We ran PBEsol on HSE06 bands with spin–orbit coupling on SrAlGeH in P3m1 and found that its mobility of holes parallel to the basal plane at room temperature is 266.3 cm² V⁻¹ s⁻¹, its hole mobility parallel to c at room temperature is 160.3 cm² V⁻¹ s⁻¹, its mean μ_p within the strained plane at room temperature is 266.3 cm² V⁻¹ s⁻¹ and its component of the hole mobility tensor normal to the strained plane at room temperature is 160.3 cm² V⁻¹ s⁻¹.